We ran r²SCAN ΔSCF on r²SCAN+rVV10 geometries on a surface S atom (bonded to 2 H; accepting an H bond from S, donating an H bond to S; 2.2 Å above the adsorbate-free surface's top heavy atom) beside reacted HBr (split into Br (on Zn) and H (on S)) on zinc-blende ZnS(110) at 1 ML H2S (one per top Zn), a third of it split into SH and H (surface coverage 0.82 nm⁻²) (remark: its lab check passed, but had no case like this; the surface is metastable, as it has a lower form; other products may be lower) and found that its S 2p3/2 BE (vs. E_vac of the adsorbate-free surface, one-point calibration to experiment) is 168.27 eV, its ΔEB(S 2p3/2) relative to the substrate line is 1.90 eV, its ΔBE_initial(S 2p3/2) vs. substrate peak is 0.37 eV and its relaxation contribution to the S 2p3/2 chemical shift with respect to the substrate peak is 1.53 eV.
When an S atom (bonded to H and C, and to Al of the surface; accepting an H bond from O, donating an H bond to O) of intact adsorbed EtSH on hydroxyl-terminated alpha-Al2O3(1-102) with 4.1 terminal and 4.1 bridging OH groups per square nanometer (surface coverage 0.82 nm⁻²) is calculated with HSE06 ΔSCF on r²SCAN+rVV10 geometries (remark: its lab check passed, but had no case like this; at best metastable, as a reacted form is lower), the S 2p3/2 BE (vs. E_vac of the adsorbate-free surface, one-point calibration to experiment) is 167.86 eV.
We ran PBEsol ΔSCF on HSE06 geometries on an added S atom (bonded to 3 Ga at 2.27 to 2.28 Å; 0.5 Å into the Al0.25Ga0.75N from the interface at the N face (000-1) of Al0.25Ga0.75N) at an N dangling bond (backed by three Ga) with S in place of the N (charge 0; 0.5 Å into the Al0.25Ga0.75N from the interface at the N face (000-1) of Al0.25Ga0.75N) in a stack of Al2O3 layer on the (0001) surface of Al0.25Ga0.75N (remark: atoms' shifts narrowly missed their lab check; one small model of the interface; the glass has partly ordered) and found that its S 2p3/2 BE referenced to the Al0.25Ga0.75N VBM (calibrated to a single experimental peak) is 160.88 eV.